Simulation summary

We ran r2SCAN+rVV10 on Cs3Ga3Te2S4 (space group C2/c, monoclinic) and found that its energy of formation is -1.11 eV/atom.
We ran r2SCAN+rVV10 on Bi2S (space group P-3m1, trigonal) and found that its energy of formation is -0.21 eV/atom.